DFT results

At the SOGGA level, MoSi2-type Au<sub>2</sub>Al [I4/mmm, #139] (+0.5% equibiaxial strain in (001)) shows a volume of 16.0 Å³ per atom.
According to DFT-LDA, NaBa<sub>2</sub>O<sub>6</sub>I [Fm-3m, #225] has a volume of 14.1 Å³ per atom.
According to MACE-MPA-0 (machine-learned potential), LuAlO3 [Imma] has a volume of 10.1 Å³ per atom.
At the HSE06 hybrid DFT level, Ni<sub>8</sub>Al<sub>3</sub>C [P422, #89] shows a volume of 11.1 Å³ per atom.
According to DFT-LDA, Ag<sub>2</sub>B [P6<sub>3</sub>/mmc, #194] has a volume of 13.3 Å³ per atom.
According to DFT (PBEsol), MgLa2SnO6 [R-3] has a volume of 12.8 Å³ per atom.
According to r2SCAN meta-GGA, InAl<sub>2</sub>NAs<sub>2</sub> [P3m1, #156] has a volume of 20.1 Å³ per atom.
According to DFT-LDA, La<sub>2</sub>NiPtBi<sub>2</sub> [P-4m2, #115] has a volume of 25.2 Å³ per atom.
According to HSE06 hybrid DFT, Cs<sub>2</sub>MgI<sub>2</sub>Cl<sub>2</sub> [I4/mmm, #139] (-2.25% uniaxial strain parallel to [100]) has a volume of 37.8 Å³ per atom.
According to DFT (PBEsol), Fe<sub>6</sub>In<sub>5</sub>Pb [Immm, #71] has a volume of 17.5 Å³ per atom.
At the r²SCAN+rVV10 level, In<sub>3</sub>NbS<sub>4</sub> [I-43m, #217] shows a volume of 26.7 Å³ per atom.
According to DFT-LDA, MgHf<sub>2</sub>Zr [P4mm, #99] has a volume of 21.1 Å³ per atom.
At the DFT (PBEsol) level, Ti<sub>6</sub>ZnSi [P-6m2, #187] shows a volume of 15.3 Å³ per atom.
At the N12 level, ordered Hg<sub>0.2</sub>Zn<sub>0.8</sub>Se<sub>0.6</sub>Te<sub>0.4</sub> [R3m, #160] shows a volume of 26.0 Å³ per atom.
According to BLYP, BaIrZnIn [R3m] has a volume of 27.5 Å³ per atom.
According to vdW-DF3-opt1, NiCuAl [Cmcm] has a volume of 11.7 Å³ per atom.